First-principles data

r2SCAN run on (0001)-oriented Zn₂NiTi₃O₉ surface (#147) finished: surface formation energy = 0.7 J/m2
r2SCAN run on (010)-oriented tungsten aluminum boride MAB phase surface finished: surface formation energy = 2.1 J/m2
r2SCAN run on (512)-oriented HfTi₂Nb₄Mo surface (#12) finished: surface formation energy = 2.2 J/m2
r2SCAN run on (10-11)-oriented La₄YbSi₃O₁₃ surface (#173) finished: surface formation energy = 1.2 J/m2